Calculated properties

When SiC (alpha, wurtzite, P63mc) is measured, the electron mass is 0.6 m_e (300 K). We ran r²SCAN, without spin-orbit coupling, over all directions on hexagonal silicon carbide (P6$_3$) and found that its mean electron mass is 0.38 electron masses.

We ran HSE06 with spin-orbit coupling where it matters, over all directions on SrC2-II (C2/c) and found that its mean electron mass is 0.50 electron masses.